SnPt6Pd12 [R-3, no. 148] by DFT (r2SCAN) => Pd 4d electron count per atom (filled states) 9.3, band center ε_4d − EF of occupied Pd states -2.71 eV, Pt 5d electron count per atom (filled states) 8.9, band center ε_5d − EF of occupied Pt states -3.02 eV, Sn 5s electron count per atom (filled states) 1.3, band center ε_5s − EF of occupied Sn states -8.38 eV
Ag3PdBa4 [Pmm2, no. 25] by DFT (r2SCAN) => ε″ (interband, 3 eV) 7.1, ε″ (interband, 5 eV) 2.8
RhTa3Zr2 [P63/mmc, no. 194] by DFT (r2SCAN) => ε″ (interband, 0.5 eV) 69, ε″ (interband, 0.75 eV) 47, ε″ (interband, 1 eV) 44, ε″ (interband, 1.25 eV) 40, ε″ (interband, 1.5 eV) 37, ε″ (interband, 2 eV) 30
SnPtCa2O6 [P21/c, no. 14] by DFT (r2SCAN) => rate of change of the band gap with pressure 24.7 meV/GPa, theoretical band gap volume deformation potential -4.31 eV, theoretical change in the smallest direct energy gap per unit volumetric strain -4.31 eV, inverse volume compressibility 175 GPa